Calculated properties

PBEsol+SOC run on orthorhombic PtIrMoW (Pmmm, orthorhombic) finished: calculated bandgap = 0.0 eV
r²SCAN run on monoclinic Cs₂FrI₃Cl₆ (C2/m, monoclinic) (remark: without LO-TO splitting) finished: ω_max(Γ) = 262 1/cm
HSE06 run on TaPd5 (Cmmm), +0.8% biaxial strain in the (010) plane finished: DOS within ~0.2 eV of EF = 0.360 states/eV per atom, energy difference ΔE with respect to the unstrained lattice = 1.536 meV/atom, average in-plane normal stress (+ tensile, − compressive) = 1.973 GPa
PBEsol run on RbReCl6 (R-3) finished: enthalpy of formation = -1.0 eV/atom
r²SCAN run on BaAgAsSe3 (P21/m), on the lattice of BaAgSbSe3 finished: average nearest-neighbor distance = 2.717 Å, avg. NN distance at the As site (6 neighbors) = 2.846 Å
HSE06 run on Ge2Sn3 (R3m), +4.5% biaxial strain in the (0001) plane, other dimensions held finished: calculated bandgap = 0.0 eV
r²SCAN run on monoclinic Zn₂TeSe (Cm, monoclinic), +1.6% isotropic strain within the (001) plane finished: cell volume per atom = 30 Å^3/atom
LAK run on trigonal CsGeO₆I (P312, trigonal) finished: calculated lowest direct bandgap = 3.649 eV